Calculated properties

Crystal & Case & Functional & Remark & ΔE$_{diss}$(0 K) [eV] \\
\hline
gas-phase dissociation APTES → CH3CH2OSi(OCH2CH3)CH2CH2CH2NH2 + OEt & parent molecule: (3-aminopropyl)triethoxysilane & r2SCAN-D4//ωB97X-D3(BJ) & not checked against measurements; a structure keeps a stray imaginary mode & 4.75 \\
the gas-phase dissociation GeHMe2Cl → GeMe2Cl + H & - & r2SCAN-D4//ωB97X-D3(BJ) & not checked against measurements & 3.39 \\
cleavage of the CF$_{2}$SO$_{2}$OH–F bond in gas-phase CF$_{3}$SO$_{3}$H & parent molecule: trifluoromethanesulfonic acid & r2SCAN-D4//ωB97X-D3(BJ) & not checked against measurements & 5.09 \\
cleavage of the CI$_{3}$–Br bond in gas-phase CBrI$_{3}$ & - & PBE0-D3(BJ)//ωB97X-D3(BJ) & not checked against measurements & 2.09 \\
gas-phase dissociation GaH3(PMe3) → GaH2(PMe3) + H & - & B2GP-PLYP-D3(BJ)//ωB97X-D3(BJ) & not checked against measurements & 3.38 \\
the gas-phase dissociation GeFCl3 → GeCl3 + F & - & CCSD(T)//ωB97X-D3(BJ) & not checked against measurements & 5.22 \\
cleavage of the Co(CO)$_{2}$–Br bond in gas-phase CoBr(CO)$_{2}$ & - & ωB97M-V//ωB97X-D3(BJ) & not checked against measurements; the double hybrid and the other functionals disagree & 3.35 \\
the gas-phase dissociation GaMe2(NHtBu) → GaMe(NHtBu) + CH3 & - & r2SCAN-D4//ωB97X-D3(BJ) & not checked against measurements & 2.98 \\
gas-phase dissociation Et2S2 → CH3CHSSCH2CH3 + H & parent molecule: diethyl disulfide & ωB97M-V//ωB97X-D3(BJ) & not checked against measurements & 3.97 \\
gas-phase dissociation (SiMeCl2)2 → SiMeCl2 + SiMeCl2 & parent molecule: 1,1,2,2-tetrachloro-1,2-dimethyldisilane & PBE0-D3(BJ)//ωB97X-D3(BJ) & not checked against measurements & 3.26 \\
gas-phase dissociation SbH2(OEt) → SbH(OEt) + H & - & ωB97M-V//ωB97X-D3(BJ) & not checked against measurements & 2.73 \\
gas-phase dissociation MoO2(Me-amd)2 → MoO(Me-amd)2 + O & Me-amd: N,N'-dimethylacetamidinato & r2SCAN-D4//ωB97X-D3(BJ) & not checked against measurements & 5.53 \\
cleavage of the C$_{2}$F$_{3}$–Cl bond in gas-phase C$_{2}$F$_{3}$Cl & parent molecule: chlorotrifluoroethylene & CCSD(T)//ωB97X-D3(BJ) & not checked against measurements & 4.12 \\
cleavage of the WH$_{2}$–H bond in gas-phase WH$_{3}$ & - & PBE0-D3(BJ)//ωB97X-D3(BJ) & not checked against measurements & 2.79 \\
the gas-phase dissociation MoCl2(OEt) → MoCl2 + OEt & - & CCSD(T)//ωB97X-D3(BJ) & not checked against measurements; a structure keeps a stray imaginary mode & 3.98 \\
cleavage of the AlF–O bond in gas-phase AlOF & - & r2SCAN-D4//ωB97X-D3(BJ) & not checked against measurements & 4.34 \\
the gas-phase dissociation Ru(allyl)Br → Ru(allyl) + Br & - & ωB97M-V//ωB97X-D3(BJ) & not checked against measurements & 3.49 \\
the gas-phase dissociation Mo(C4H6)(CO)2 → Mo(CO)2 + 1,3-C4H6 & ligand: butadiene & B2GP-PLYP-D3(BJ)//ωB97X-D3(BJ) & not checked against measurements; a ground state's spin is unsure & 3.26 \\
ZnCl(OH)(g) dissociating to ZnCl(g) and OH(g) & - & ωB97M-V//ωB97X-D3(BJ) & not checked against measurements & 4.12 \\
gas-phase dissociation RuCpEt(CO)2 → RuEt(CO)2 + Cp & - & r2SCAN-D4//ωB97X-D3(BJ) & not checked against measurements & 3.63 \\
the gas-phase dissociation LuI3 → LuI2 + I & - & PBE0-D3(BJ)//ωB97X-D3(BJ) & not checked against measurements & 3.76 \\
the gas-phase dissociation AlHBr2 → AlBr2 + H & - & ωB97M-V//ωB97X-D3(BJ) & not checked against measurements & 3.53 \\
gas-phase dissociation SnMe3(NMe2) → SnMe2(NMe2) + CH3 & - & B2GP-PLYP-D3(BJ)//ωB97X-D3(BJ) & not checked against measurements & 2.74 \\
gas-phase dissociation GaCl2(dmae) → GaCl2 + dmae & dmae: 2-dimethylaminoethoxo & PBE0-D3(BJ)//ωB97X-D3(BJ) & not checked against measurements & 4.50 \\